Computed values

Calculations on a surface O atom (bonded to Ru, and to Si of the adsorbate; 0.8 Å above the adsorbate-free surface's top heavy atom) beside reacted SiH3Cl (split into ClHSi (on O and Ru) and 2 × H (on Ru)) on Ru(0001)-p(2×2)-O (θ = 1/4, hcp sites) (surface coverage 0.99 nm⁻²) with r2SCAN+rVV10 (remark: other products may be lower) yield a bond distance R(O–Ru) of 2.04 Å and an O–Si bond length to the adsorbate of 1.62 Å.
With r2SCAN+rVV10, we obtain for an O atom (in O4Ru; bonded to Ru, and to Si of the surface) of reacted RuO4 (turned into CH3O4Ru (with CH3 from the slab, on Si)) on α-cristobalite SiO$_2$(101) surface with 2.4 OSi(CH3)3 and 2.4 OH groups per nm² (surface coverage 0.61 nm⁻²) (remark: one of several forms of this termination; other products may be lower) a bond distance R(O–Ru) of 1.87 Å, an O–Si bond length to the surface of 1.66 Å and a height relative to the topmost heavy atom of the surface before adsorption of -1.1 Å.